Computed values

(0001) surface of β-Si₃N₄ with NH₂ and NH coverages of 6.0 and 6.0 nm⁻², I atom (bonded to Si; accepting an H bond from N) of intact adsorbed SiH2I2, coverage 0.67 × 10¹⁴ cm⁻² by PBEsol ΔSCF on r2SCAN+rVV10 geometries (remark: its lab check passed, but had no case like this) => EB(I 3d5/2) (adsorbate-free surface E_vac = 0, calibrated to one experimental line) 622.65 eV
amorphous Al₂O₃ bearing 7.2 OH groups per square nanometer, I atom (bonded to Hf; one of 3 alike) of intact adsorbed HfI4, coverage 0.90 × 10¹⁴ cm⁻² by r2SCAN ΔSCF on r2SCAN+rVV10 geometries (remark: its lab check passed, but had no case like this; one small patch, and a learned potential made the glass; the surface is metastable, as it has a lower form; a bond of the surface opens) => EB(I 3d5/2) (adsorbate-free surface E_vac = 0, calibrated to one experimental line) 623.30 eV
O-precovered Ru(0001) (0.25 ML, hcp sites, 2×2), I atom (bonded to Hf) of intact adsorbed HfI4, coverage 0.99 × 10¹⁴ cm⁻² by RPBE ΔSCF on r2SCAN+rVV10 geometries (remark: its lab check passed, but had no case like this; partly dissociated, with a bond stretched by over 18%; a bond of the surface opens) => I 3d5/2 core-electron binding energy (CEBE) from EF on a scale anchored to one measured line 619.26 eV
pristine iridium (111) substrate, I atom (bonded to 3 Ir of the surface) of reacted HI (split into I (on Ir) and H (on Ir)), coverage 0.98 × 10¹⁴ cm⁻² by r2SCAN ΔSCF on r2SCAN+rVV10 geometries (remark: its lab check passed, but had no case like this; other products may be lower) => I 3d5/2 core-electron binding energy (CEBE) from EF on a scale anchored to one measured line 619.92 eV
bare Si(100) p(2×2) surface with tilted dimers, I atom (bonded to Hf; one of 2 alike) of intact adsorbed HfI4, coverage 0.85 × 10¹⁴ cm⁻² by PBEsol ΔSCF on r2SCAN+rVV10 geometries (remark: its lab check passed, but had no case like this) => EB(I 3d5/2) (adsorbate-free surface E_vac = 0, calibrated to one experimental line) 624.07 eV
pristine copper (111) substrate, I atom (bonded to C, and to 2 Cu of the surface) of intact adsorbed EtI, coverage 1.14 × 10¹⁴ cm⁻² by PBEsol ΔSCF on r2SCAN+rVV10 geometries (remark: its lab check passed, but had no case like this) => I 3d5/2 core-electron binding energy (CEBE) from EF on a scale anchored to one measured line 620.41 eV
bare RuAl(110), I atom (bonded to 2 Ru of the surface) of reacted HI (split into I (on Ru) and H (on Ru)), coverage 1.00 per nm² by RPBE ΔSCF on r2SCAN+rVV10 geometries (remark: its lab check passed, but had no case like this; other products may be lower) => I 3d5/2 core-electron binding energy (CEBE) from EF on a scale anchored to one measured line 619.57 eV